Simulation summary

formula	space group	case	theory	remark	result
NiAs-type IrSn	P6₃/mmc, no. 194	under 12 GPa pressure	HSE06	-	DOS near EF (about ±0.2 eV) 0.265 states/eV per atom; average Fermi velocity 10.88 10⁵ m/s
Sc3CoIn2	P4/mmm	at 5 GPa	WC	doubtful	largest atomic spin magnetic moment 0.603 Bohr magnetons
ordered Zr₀.₅Ti₀.₅N	C2/m, no. 12	under uniaxial strain of -4.5% in the [100] direction	PBEsol	-	volume per atom 10.4 Å³/atom
Ta2W3Co4	P-3m1	on the lattice of Ta2W3Mo4	r2SCAN	-	DOS near EF (about ±0.2 eV) 0.546 states/eV per atom; spin polarization ratio near the Fermi energy 20.02 %; largest atomic spin magnetic moment 1.949 Bohr magnetons